{"compound": "Pd3InAs (palladium indium arsenide)", "space_group": "P1", "system": "neutral vacant palladium site (site 6 of 6), 30-atom cell", "method": "OFR2", "N(E) within ~0.4 eV of E_F [states/eV per atom]": 0.412}
{"compound": "Ti4Cu2O", "space_group": "Fd-3m", "system": "Cr substituting for Ti (6-fold site), 1 in 16", "method": "r²SCAN+rVV10", "N(E) within ~0.4 eV of E_F [states/eV per atom]": 0.737, "spin polarization ratio near the Fermi energy [%]": -12.23, "net magnetic moment of the simulation cell (spin only) [μB]": 9.485, "maximum local spin moment [μB]": 2.792}
{"compound": "intermetallic Y3Rh4In7", "space_group": "P-1", "system": "neutral antisite yttrium on the rhodium sublattice (9-fold site), 28-atom cell", "method": "optB88-vdW", "N(E) within ~0.4 eV of E_F [states/eV per atom]": 0.549}
{"compound": "Zr5Sb3S", "space_group": "P-31m", "system": "neutral vacant sulfur site, 54-atom cell", "method": "r²SCAN", "N(E) within ~0.4 eV of E_F [states/eV per atom]": 0.521}